Computed values

According to r²SCAN+rVV10, the band of the Hf-C stretch of CH3 bonded to Hf (mixed with the Hf-O stretch of O bonded to C and Hf; one mode per cell) at the reacting site after the step O-H* + Hf(MeCp)2Me(OMe) → O-Hf(MeCp)Me(OMe)* + MeCpH on hydroxylated (101) face of α-cristobalite SiO2 with 4.9 OH nm⁻² present as single silanols (cell covering 1.6 square nanometres) (remark: the product may have lower forms) has an average interatomic distance in the bonds that stretch of 2.211 Å, a Cartesian IFC between the bonded atoms in the bond direction of 10.2 eV/Å² and a relative contribution of the named vibration to the band of 64 %. At the r²SCAN ΔSCF on r²SCAN+rVV10 geometries level, a surface Hf atom (bonded to 6 O, and to F of the adsorbate; 1.2 Å below the adsorbate-free surface's top heavy atom) beside intact adsorbed BF3 on hydroxylated monoclinic HfO2(001) surface (7.6 bridging OH/nm²) (adsorption density 0.95 nm⁻²) (remark: its lab check passed, but had no case like this; less sure for a transition metal in a compound) shows a Hf 4f7/2 chemical shift referenced to the substrate's own Hf 4f7/2 line of 0.46 eV, an initial-state part of BE(Hf 4f7/2) − BE(substrate Hf 4f7/2) of 0.21 eV and a final-state contribution to the Hf 4f7/2 core-level shift relative to the substrate peak of 0.25 eV.